DFT results

2H-tungsten ditelluride (#194), evaluated at temperature T = 300 K by r²SCAN+rVV10 → frequency at 50% cumulative lattice thermal conductivity 49 cm⁻¹, frequency at 90% cumulative lattice thermal conductivity 85 cm⁻¹